First-principles data

1. FeIr4ZnGa2 (space group P4/mmm): r2SCAN sizes of spin moments (with spin-orbit coupling, Fe) 3.41 μB, sizes of spin moments (with spin-orbit coupling, Ir) 0.26 μB, net spin moment (with spin-orbit coupling) 4.42 μB per formula unit
2. RbZn2(BO3)Cl2 (space group R32): r2SCAN gap slope with pressure 62.8 meV/GPa, calculated gap slope with log volume -1.73 eV, calculated least direct gap slope with log volume -1.31 eV, hydrostatic bulk modulus 27.6 GPa
3. ScAu2Zn4 (space group P4_2/mnm): r2SCAN permittivity at 633 nm (ε1) -5.8, permittivity at 633 nm (ε2) 20
4. YPdPb (space group P-62m): r2SCAN width of hyperbolic range 0.07 eV, mean interband ε2 from 800 to 2500 nm 30
5. ThRu4B4 (space group I41/acd): r2SCAN electrons per atom (filled shells, Th 6d) 2.5, band centre from the Fermi level (filled shells, Th 6d) -3.32 eV, electrons per atom (filled shells, Th 5f) 0.7, band centre from the Fermi level (filled shells, Th 5f) -2.05 eV, electrons per atom (filled shells, Ru 4d) 7.1, band centre from the Fermi level (filled shells, Ru 4d) -2.85 eV
6. Y2Ga5 (space group C2/m): r2SCAN (remark: metallic, and in good metals electrons carry most of the heat) bulk over shear modulus 1.42, longitudinal sound speed 5.04 km/s, transverse sound speed 3.04 km/s, mean sound speed 3.36 km/s, Debye temperature 368 K, minimum lattice thermal conductivity 0.84 W/(m K)
7. CoNiP2 (space group Pmc2_1): r2SCAN resistivity times mean free path along worst axis 16.7 ×10⁻¹⁶ Ω m²
8. Rh3In3Ga (space group R-3m): r2SCAN electrons per atom (filled shells, Ga 4s) 1.1, band centre from the Fermi level (filled shells, Ga 4s) -7.16 eV, electrons per atom (filled shells, Ga 4p) 2.0, band centre from the Fermi level (filled shells, Ga 4p) -3.85 eV